Simulation summary

Crystal; Space group; System; Functional; Result
monoclinic ordered PdGe0.5Si0.5; No. 4; +1.6% biaxial strain in (001), no Poisson relaxation; PET-OMAD-S (machine-learned potential); "energy relative to the unstrained cell 7.541 meV/atom; mean in-plane stress, positive in tension 4.939 GPa"
orthorhombic BiAgO2; No. 26; -1% equibiaxial strain in (001); DFT (PBE); "lattice constant a 4.570 Å; lattice constant b 5.905 Å; lattice constant c 4.961 Å; density 8.653 g/cm³; mean distance to the nearest neighbour 2.277 Å; shortest distance from Ag to its first shell of neighbours 2.455 Å"